Computed values

Compound & Case & Theory & Remark & Bader charge on Ta in the ground state [e] & Bader charge of Ta with the core hole (hole charge included) [e] & Initial-state Ta 4f7/2 CLS range over like atoms (max − min) [eV] \\
\hline
adsorbate-free Ta (110) facet & surface Ta atom (bonded to 10 Ta, and to Cl of the adsorbate; level with the adsorbate-free surface's top heavy atom; one of 7 alike) beside reacted MoCl5 (split into Mo (on Ta) and 5 × Cl (on Ta)), coverage 0.81 × 10¹⁴ cm⁻² & r2SCAN on r2SCAN+rVV10 geometries & other products may be lower & 0.15 & -0.54 & 0.13 \\